Task: estimate the RPBE on rescaled PBEsol geometries result for cleavage fracture on a (0001) plane decorated with Cu_Co substitutional defects in Co (space group P63/mmc, No. 194) (Cu areal density 4.78 nm⁻², i.e. 1 per 4 in-plane primitive cells, uncharged cell, interlayer spacing 1.98 Å at the cut) (remark: the same calculation in PBEsol missed its lab check).
Answer: change in relaxed work of separation per Cu atom (bulk-to-surface segregation energy, negative if embrittling) -0.40 eV and relaxed (W_sep − W_sep,pure)/W_sep,pure -7.6 %

Q: What does r²SCAN+rVV10 on r²SCAN geometries give for cleavage through a sheet of Cu on Al sites in the (111) plane of Al (space group Fm-3m) (3.63 Cu per nm² or 1 per 4 primitive cells of the plane, neutral cell, cut between atomic planes 2.30 Å apart) (remark: the same calculation in r2SCAN missed its lab check)?
A: The change in relaxed work of separation per Cu atom (bulk-to-surface segregation energy, negative if embrittling) is 0.08 eV and the relaxed (W_sep − W_sep,pure)/W_sep,pure is 2.1 %.